We ran HSE06 on V_{O} (q = 0) (next to 2 Ge and 1 Ti) in orthorhombic TiGeO4 (Pmc21, #26) (24-atom host supercell) and found that its calculated largest energy gap near the Fermi level is 3.152 eV and its calculated energy gap between occupied and unoccupied states is 3.152 eV. We ran DD-r2SCANH on Br_{Cl} in tetragonal gadolinium oxychloride (GdOCl) (P4/nmm, #129) (1/8 substitution) and found that its calculated largest energy gap near the Fermi level is 6.756 eV, its calculated energy gap between occupied and unoccupied states is 6.756 eV, its net magnetic moment of the simulation cell (spin only) is 56 μ_B and its largest atomic spin magnetic moment is 6.952 μ_B.